* Mg2In2S5 (P3m1): r2SCAN+rVV10 shear modulus 20 GPa, Young's modulus 53 GPa
* CsNiAsO4 (R-3): r2SCAN+U shear modulus 25 GPa, Young's modulus 64 GPa
* FeNi31 (I4/mmm): r2SCAN shear modulus 108 GPa, Young's modulus 277 GPa
* K2SrTa2O7 (I4/mmm): r2SCAN shear modulus 61 GPa, Young's modulus 155 GPa
* NiPd3Sb2 (Cmc21): r2SCAN shear modulus 40 GPa, Young's modulus 109 GPa
* In6TeO12 (R-3): r2SCAN shear modulus 66 GPa, Young's modulus 175 GPa
* L21 YAg2In: r2SCAN+rVV10 shear modulus 30 GPa, Young's modulus 80 GPa
* Zr36GaGe17N18 (P-6m2): r2SCAN shear modulus 83 GPa, Young's modulus 214 GPa
* MgPd2Al (P4/mmm): r2SCAN shear modulus 44 GPa, Young's modulus 119 GPa
* SmNiIr (Imma): r2SCAN shear modulus 58 GPa, Young's modulus 156 GPa
* Y3Ga3Si (Imm2): r2SCAN shear modulus 59 GPa, Young's modulus 142 GPa
* Ni3Zn (Pm-3m): r2SCAN+rVV10 shear modulus 80 GPa, Young's modulus 211 GPa
* TaSe4 (C2/c): r2SCAN+rVV10 shear modulus 17 GPa, Young's modulus 43 GPa
* 1T-TiSeS (P3m1): r2SCAN+rVV10 shear modulus 27 GPa, Young's modulus 65 GPa
* Gd3Sb5O12 (I-43m): r2SCAN shear modulus 45 GPa, Young's modulus 110 GPa
* Ti4C3N (Pm-3m): r2SCAN shear modulus 210 GPa, Young's modulus 502 GPa